DFT results

DFT-PBE gives the (110) surface of NiCuAl [F-43m] (9.9 Å film) an E_vac − EF of 4.33 eV. DFT-PBE predicts that a PtZnSn₂(112̄0) slab [P3̄m1] (film 4.4 angstroms in thickness) has an E_vac − EF of 4.08 eV.